Computed values

Ba2HfOS3 (Immm, #71)
functional: HSE06
calculated max. energy gap near EF: 2.636 eV
calculated HOMO-LUMO gap: 2.636 eV

Ti4Ga5Sn (P4/m, #83), Ge replacing Ga (GeGa) (next to 5 Ga, 1 Sn and 6 Ti), 1/15 substitution
functional: r2SCAN+SOC
remark: doubtful: it includes the strain energy of another functional's geometry
substitution energy E_sub: 0.19 eV

Fe5O8 (C2/m, #12), (110) surface plane, thickness t = 14.3 Å
functional: r2SCAN+rVV10
net spin moment: 1.49 μB/atom

BiInSb6Te12 (P1, #1), neutral vacancy on the Te sublattice (VTe) (site 1 of 12), 40-atom simulation cell
functional: r2SCAN+D3(BJ)
average outward displacement of the defect's nearest neighbors: -0.150 angstrom
largest displacement of a host atom: 0.440 angstrom